gas-phase ligand-exchange reaction NbCl5 + SiH3N(CH3)2 → Nb(N(CH3)2)Cl4 + SiH3Cl by ωB97M-V//ωB97X-D3(BJ) (remark: not checked against measurements) -> ΔH_rxn at 298 K -50.0 kJ/mol, Gibbs free energy change for the reaction at 100 °C and 1 bar -50.1 kJ/mol, Gibbs free energy change for the reaction at 200 °C and 1 bar -49.8 kJ/mol, Gibbs free energy change for the reaction at 300 °C and 1 bar -49.6 kJ/mol, Gibbs free energy change for the reaction at 400 °C and 1 bar -49.2 kJ/mol
the aqueous cleavage of the Al-O bond of Al(OH)2(H2O)-OAl(OH)2(H2O) (a cluster model of Al2O3) by NH3, 3 further explicit waters, etchant at 1 mol/L, a path on which the metal first binds the new group by LC-ωPBE-D3(BJ)/SMD//B3LYP-D4 (remark: this method missed its lab check; the metal has fewer neighbors than in many solids, so may react far more easily than its film; the metal may hold too few waters; ωB97M-V's barriers on metals are below measured ones; forms with a further bridge, which can be much lower, were left out) -> free energy of activation ΔG_act (25 °C, max. rise from reactants or any prior minimum) 51.6 kJ/mol, log10 of the Eyring rate constant per bond (s⁻¹) at 25 °C and 1 M etchant 3.8
gas-phase dissociative ionization e⁻ + c-Si6H12 → H11Si6 (SMILES [SiH]1[SiH2][SiH2][SiH2][SiH2][SiH2]1) + H⁺ + 2 e⁻, parent molecule: cyclohexasilane by PBE0-D3(BJ)//ωB97X-D3(BJ) (remark: not checked against measurements) -> 0 K thermochemical threshold energy 17.06 eV
monoclinic HfO2 (P21/c, No. 14), oxygen vacancy neighboring the oxygen vacancy (V_{O}–V_{O}), charge -3, spin 1/2, on the O site with 4 Hf at a mean 2.20 Å and the O site with 4 Hf at a mean 2.20 Å, about Ci symmetry, nucleus: O with 3 Hf at 1.99 to 2.38 Å, 4.67 Å from the atom with the most spin, mean of 2 alike by hybrid DFT (HSE06) -> ¹⁷O Fermi contact term -4.38 MHz, ¹⁷O axial hyperfine parameter b with A∥ = a + 2b -0.45 MHz, quadrupolar coupling constant χ of oxygen-17 -0.57 MHz, η_Q 0.47, Voronoi spin population of the atom 0.003 electrons, net p-electron spin within the atom's projector augmented-wave sphere 0.001 electrons
CuCl(ads) on θ-CuAl2(001) (Al-term., 6.8 CH3/nm² preadsorbed), periodic surface cell of 1.46 square nanometres by rev-vdW-DF2 (remark: the surface itself rearranges; the layer rearranges into a higher form than its reference, and a lower one may exist; an adsorbed state may be short-lived) -> Bader net charge Q_ads -0.84 e, ΔWF on adsorption 0.49 eV, largest harmonic frequency of the adsorbed species 382 1/cm
a-Ga2O3, O atom (bonded to 3 Ga; 2.66 Å from the defect) at an O vacancy (charge 0; the missing O was bonded to 3 Ga; nearest metals Ga at 1.3 Å, Ga at 1.7 Å, Ga at 2.4 Å, Ga at 3.3 Å and Ga at 3.7 Å) by DFT (r2SCAN) (remark: not checked against measurements; a learned potential made the glass; with the core hole its sign may differ) -> initial-state oxygen 1s core-electron binding energy minus its mean value in the film without defects 0.35 eV, initial-state O 1s core-level binding energy shift relative to the same atom in the defect-free structure 0.09 eV
the reaction Ru(acac)2(CO)2* → Ru(acac)(CO)2* + acac* on Ru(0001) precovered with 1.9 acac per nm², 1.59 nm² cell, acac: acetylacetonate by RPBE//rev-vdW-DF2 (remark: a lower path may have been missed; any barrier to entering the layer is left out; DFT didn't follow the whole path) -> E_TS relative to the gas-phase reactant 3.04 eV
the gas-phase ion-pair formation e⁻ + CH2OH → CH2⁺ + OH⁻ + e⁻, parent molecule: hydroxymethyl radical by r2SCAN-D4//ωB97X-D3(BJ) (remark: not checked against measurements) -> 0 K thermochemical threshold energy 13.37 eV
Al-substituted rutile TiO2 (16-f.u. supercell, 2 Al_Ti, 1 oxygen vacancy), lowest arrangement found, (101) film clamped to the lattice of IrO2, space group Cm, the ideal rutile cell's axes by r2SCAN+rVV10 (remark: not checked against measurements; the rutile cell can't hold a distortion that may lower it; functionals give different space groups; for one orientation of the dopants) -> unit-cell dimension a 4.619 Å, b 4.474 Å, cell parameter along the c axis 2.949 Å, formula unit volume V_fu 30.46 Å³, greatest deviation of any interaxial angle from 90° 1.0 °
a-InGaZnO4 (6.9 OH/nm²), O atom (in C2H6GaO; bonded to H and Ga, and to Ga of the surface) of the adsorbed product of the step O-GaEt2* + H2O → O-GaEt(OH)* + C2H6 (earlier: GaEt3 binds at O-H and loses Et as C2H6), surface coverage 0.86 nm⁻² by HSE06 ΔSCF on r2SCAN+rVV10 geometries (remark: not checked against measurements; one small patch, and a learned potential made the glass; the surface is metastable, as it has a lower form; the product may have lower forms) -> XPS chemical shift of O 1s vs. O bonded to 2 H in H2O(g) -2.20 eV
β-Si3N4(0001) surface with OH and NH densities of 6.0 and 6.0 nm⁻², respectively, reaction O-H* + Ru(EtCp)(dmpd) → O-Ru(dmpd)* + EtCpH (Ru(EtCp)(dmpd) = (2,4-dimethylpentadienyl)(ethylcyclopentadienyl)ruthenium), 1.50 nm² periodic slab model by rev-vdW-DF2//r2SCAN+rVV10 (remark: not checked against measurements; the slab has a lower form) -> reaction energy from the separated reactants to the adsorbed products 0.34 eV, E(separated products) − E(separated reactants) 1.52 eV, ΔE_des (gaseous product) 1.18 eV
4H-SiC, silicon-site boron neighboring carbon-site oxygen (B_{Si}–O_{C}), 4H polytype, charge 0, spin 1/2, on the hexagonal site of C and the quasi-cubic site of Si, about Cs symmetry, nucleus: Si with 4 C at 1.88 to 1.92 Å, 2.63 Å from the atom with the most spin by PBEsol on HSE06 geometries -> Voronoi spin population of the atom 0.037 electrons
gaseous ScOBr, name: bromooxoscandium by ωB97M-V//ωB97X-D3(BJ) -> Sc 4s contribution to the orbital occupied by the extra electron at the optimized anion geometry 61 %, Sc 3d contribution to the orbital occupied by the extra electron at the optimized anion geometry 10 %, fraction of the relaxed anion's excess-electron orbital outside the occupied free-atom shells 24 %, root-mean-square radius of the excess electron's orbital at the optimized anion geometry 2.4 Å
amorphous oxide of indium, gallium and zinc, metal atomic ratio 2:3:1 by hybrid DFT (HSE06) (remark: a learned potential made the glass) -> atomic contribution of In to the conduction-band edge state 23 %, atomic contribution of Ga to the conduction-band edge state 18 %, atomic contribution of Zn to the conduction-band edge state 7 %, atomic contribution of O to the conduction-band edge state 52 %
ordered Hf0.5Zr0.5O2 (Pc, No. 7), hafnium-site silicon (Si_{Hf}), polar orthorhombic phase, Hf and Zr in alternate (001) planes, charge +1, spin 1/2, about C1 symmetry, nucleus: O with 1 Hf at 2.04 Å, 1 Zr at 2.14 Å and 1 O at 2.31 Å, with the most spin by PBEsol on HSE06 geometries -> ¹⁷O Fermi contact term -23.4 MHz, ¹⁷O axial hyperfine parameter b with A∥ = a + 2b -87.3 MHz, quadrupolar coupling constant χ of oxygen-17 -9.02 MHz, Voronoi spin population of the atom 0.580 electrons
hexagonal La2O3, lanthanum-site lead (Pb_{La}) by DD-RSH-CAM (remark: spin-orbit coupling matters here, and is left out; r2SCAN misplaces the host's 4f levels; the host's gap may be too wide; this method missed its lab check) -> charge-state transition level (+/-) referenced to the VBM 2.53 eV, charge-state transition level (+/-) under the CBM 3.75 eV